Simulation summary

crystal	symmetry	system	theory	remark	result
tantalum carbide (Ta$_{3}$C$_{2}$)	Cmcm, #63	-	PBEsol	-	DOS within ~0.2 eV of E$_{F}$ 0.386 states/eV per atom
germanium(II) selenide	Pmma, #51	-	HSE06	-	DOS within ~0.2 eV of E$_{F}$ 0.019 states/eV per atom
Nb4Au3	P6/mmm	-	r²SCAN+D3(BJ)-ATM	-	DOS within ~0.2 eV of E$_{F}$ 0.898 states/eV per atom
lutetium monosulfide	P6$_{3}$/mmc, #194	-	BEEF-vdW	-	DOS within ~0.2 eV of E$_{F}$ 0.278 states/eV per atom
mercury strontium arsenide (Hg$_{4}$SrAs$_{2}$)	R-3m, #166	-	r2SCAN	-	DOS within ~0.2 eV of E$_{F}$ 0.284 states/eV per atom
Co-Ag-Cu-Al compound CoAg$_{2}$Cu$_{2}$Al$_{5}$	Cm, #8	-	HSE03	-	DOS within ~0.2 eV of E$_{F}$ 0.234 states/eV per atom
iridium germanide (IrGe)	Pnma, #62	at a pressure of 6 GPa	LDA	-	DOS within ~0.2 eV of E$_{F}$ 0.525 states/eV per atom
Ti-Ni-Zn compound Ti$_{2}$NiZn$_{5}$	I4/mmm, #139	(110)-plane biaxial strain: +1%	PBEsol	-	DOS within ~0.2 eV of E$_{F}$ 0.658 states/eV per atom; E$_{strained}$ − E$_{unstrained}$ 0.921 meV/atom; average of the two in-plane principal stresses (tension taken as positive) 1.222 GPa
Re-Pd compound RePd$_{5}$	Cmmm, #65	(001)-plane biaxial strain: -1.2%	r2SCAN	-	DOS within ~0.2 eV of E$_{F}$ 0.883 states/eV per atom; E$_{strained}$ − E$_{unstrained}$ 3.976 meV/atom; average of the two in-plane principal stresses (tension taken as positive) -3.693 GPa
Fe-Rh-Pd-Ni compound Fe$_{4}$RhPd$_{2}$Ni	P4/mmm, #123	-	PBEsol	-	DOS within ~0.2 eV of E$_{F}$ 0.836 states/eV per atom; spin polarization around the Fermi energy -34.28 %; maximum local spin moment 2.775 μ_B; spin-orbit-induced magnetic anisotropy energy (positive for an easy axis) 0.079 meV/atom; magnetocrystalline anisotropy constant K (K > 0 for an easy axis) 1.015 MJ/m³; orbital part of the moment on the most strongly magnetic element 0.060 μ_B
Co-Ag compound Co$_{7}$Ag	P-6m2, #187	+2.4% uniaxial strain parallel to [11-20]	r2SCAN	-	DOS within ~0.2 eV of E$_{F}$ 0.735 states/eV per atom; spin polarization around the Fermi energy -66.05 %; maximum local spin moment 1.858 μ_B
lanthanum iridium indium silicide (La$_{2}$Ir$_{3}$InSi$_{4}$)	P-4m2, #115	at a pressure of 1.5 GPa	r2SCAN	doubtful	DOS within ~0.2 eV of E$_{F}$ 0.558 states/eV per atom